Task: estimate the the Boltzmann equation for a metal (on r²SCAN's electron-phonon coupling, with PBEsol's spin-orbit correction) result for HfZrN2 in P4/mmm.
Answer: mean free path of electrons at 300 K in r2SCAN, with any correction for spin-orbit coupling 4.6 nm, phonon-limited resistivity at 300 K 15.51 μΩ cm, resistivity at 300 K of a square wire 8 nm wide in r2SCAN, with any correction for spin-orbit coupling 21.8 μΩ cm, Drude lifetime of the electrons at 300 K in r2SCAN, with any correction for spin-orbit coupling 3.9 fs, ratio of the highest to the lowest resistivity by direction in r2SCAN, with any correction for spin-orbit coupling 1.00 and phonon-limited resistivity at 300 K along the best direction in r2SCAN, with any correction for spin-orbit coupling 15.46 μΩ cm

Q: What does the Boltzmann equation for a metal (on r²SCAN's electron-phonon coupling, with PBEsol's spin-orbit correction) give for Ni$_2$ScSn$_2$Zr in R3m, #160?
A: The mean free path of electrons at 300 K in r2SCAN, with any correction for spin-orbit coupling is 5.1 nm, the phonon-limited resistivity at 300 K is 56.84 μΩ cm, the resistivity at 300 K of a square wire 8 nm wide in r2SCAN, with any correction for spin-orbit coupling is 71.8 μΩ cm, the Drude lifetime of the electrons at 300 K in r2SCAN, with any correction for spin-orbit coupling is 13.4 fs, the ratio of the highest to the lowest resistivity by direction in r2SCAN, with any correction for spin-orbit coupling is 1.59 and the phonon-limited resistivity at 300 K along the best direction in r2SCAN, with any correction for spin-orbit coupling is 49.84 μΩ cm.

Q: What does phonons alone in r²SCAN, at 300 K give for COTi$_4$ in I4$_1$md, #109?
A: The mean free path of electrons at 300 K in r2SCAN, with any correction for spin-orbit coupling is 6.5 nm and the phonon-limited resistivity at 300 K is 37.25 μΩ cm.

Task: estimate the the Boltzmann equation for a metal (on r²SCAN's electron-phonon coupling, with PBEsol's spin-orbit correction) result for MgPt$_7$ in Fm$\bar{3}$m, #225.
Answer: mean free path of electrons at 300 K in r2SCAN, with any correction for spin-orbit coupling 5.4 nm, phonon-limited resistivity at 300 K in r2SCAN, with any correction for spin-orbit coupling 16.64 μΩ cm, resistivity at 300 K of a square wire 8 nm wide in r2SCAN, with any correction for spin-orbit coupling 26.6 μΩ cm, Drude lifetime of the electrons at 300 K in r2SCAN, with any correction for spin-orbit coupling 9.1 fs, ratio of the highest to the lowest resistivity by direction in r2SCAN, with any correction for spin-orbit coupling 1.00 and phonon-limited resistivity at 300 K along the best direction in r2SCAN, with any correction for spin-orbit coupling 16.64 μΩ cm

Q: What does phonons alone in r²SCAN, at 300 K give for cubic Laves phase Al$_2$Sc?
A: The mean free path of electrons at 300 K in r2SCAN, with any correction for spin-orbit coupling is 9.4 nm and the phonon-limited resistivity at 300 K in r2SCAN, with any correction for spin-orbit coupling is 16.14 μΩ cm.

Task: estimate the the Boltzmann equation for a metal (on r²SCAN's electron-phonon coupling, with PBEsol's spin-orbit correction) result for C$_3$HfTa$_2$ in Immm, #71.
Answer: mean free path of electrons at 300 K in r2SCAN, with any correction for spin-orbit coupling 5.2 nm, phonon-limited resistivity at 300 K 18.95 μΩ cm, resistivity at 300 K of a square wire 8 nm wide in r2SCAN, with any correction for spin-orbit coupling 24.2 μΩ cm, Drude lifetime of the electrons at 300 K in r2SCAN, with any correction for spin-orbit coupling 5.6 fs, ratio of the highest to the lowest resistivity by direction in r2SCAN, with any correction for spin-orbit coupling 1.16 and phonon-limited resistivity at 300 K along the best direction in r2SCAN, with any correction for spin-orbit coupling 17.74 μΩ cm

Task: estimate the the Boltzmann equation for a metal (on r²SCAN's electron-phonon coupling, with PBEsol's spin-orbit correction) result for CaAu4Cd2 in I4/mmm.
Answer: mean free path of electrons at 300 K in r2SCAN, with any correction for spin-orbit coupling 12.3 nm, phonon-limited resistivity at 300 K in r2SCAN, with any correction for spin-orbit coupling 15.38 μΩ cm, resistivity at 300 K of a square wire 8 nm wide in r2SCAN, with any correction for spin-orbit coupling 32.3 μΩ cm, Drude lifetime of the electrons at 300 K 11.5 fs, ratio of the highest to the lowest resistivity by direction in r2SCAN, with any correction for spin-orbit coupling 1.42 and phonon-limited resistivity at 300 K along the best direction in r2SCAN, with any correction for spin-orbit coupling 13.87 μΩ cm

Task: estimate the phonons alone in r²SCAN, at 300 K result for Sc2TiN2 in Immm.
Answer: mean free path of electrons at 300 K in r2SCAN, with any correction for spin-orbit coupling 4.5 nm and phonon-limited resistivity at 300 K in r2SCAN, with any correction for spin-orbit coupling 29.90 μΩ cm

Q: What does the Boltzmann equation for a metal (on r²SCAN's electron-phonon coupling, with PBEsol's spin-orbit correction) give for BiIn4Te3 in I4/mmm?
A: The mean free path of electrons at 300 K in r2SCAN, with any correction for spin-orbit coupling is 6.5 nm, the phonon-limited resistivity at 300 K in r2SCAN, with any correction for spin-orbit coupling is 24.67 μΩ cm, the resistivity at 300 K of a square wire 8 nm wide in r2SCAN, with any correction for spin-orbit coupling is 34.6 μΩ cm, the Drude lifetime of the electrons at 300 K in r2SCAN, with any correction for spin-orbit coupling is 6.3 fs, the ratio of the highest to the lowest resistivity by direction in r2SCAN, with any correction for spin-orbit coupling is 1.19 and the phonon-limited resistivity at 300 K along the best direction in r2SCAN, with any correction for spin-orbit coupling is 23.35 μΩ cm.

Q: What does phonons alone in r²SCAN, at 300 K give for AlNi$_6$Zn$_5$ in P2/m, #10?
A: The mean free path of electrons at 300 K in r2SCAN, with any correction for spin-orbit coupling is 25.6 nm and the phonon-limited resistivity at 300 K is 4.46 μΩ cm.

Q: What does the Boltzmann equation for a metal (on r²SCAN's electron-phonon coupling, with PBEsol's spin-orbit correction) give for Ir$_2$SrTa$_2$ in I4/mmm, #139?
A: The mean free path of electrons at 300 K in r2SCAN, with any correction for spin-orbit coupling is 8.7 nm, the phonon-limited resistivity at 300 K in r2SCAN, with any correction for spin-orbit coupling is 22.17 μΩ cm, the resistivity at 300 K of a square wire 8 nm wide in r2SCAN, with any correction for spin-orbit coupling is 35.1 μΩ cm, the Drude lifetime of the electrons at 300 K is 15.43 fs, the ratio of the highest to the lowest resistivity by direction in r2SCAN, with any correction for spin-orbit coupling is 2.10 and the phonon-limited resistivity at 300 K along the best direction in r2SCAN, with any correction for spin-orbit coupling is 18.30 μΩ cm.

Task: estimate the phonons alone in r²SCAN, at 300 K result for Ti4NbC3N2 in R-3m.
Answer: mean free path of electrons at 300 K in r2SCAN, with any correction for spin-orbit coupling 6.6 nm and phonon-limited resistivity at 300 K in r2SCAN, with any correction for spin-orbit coupling 19.05 μΩ cm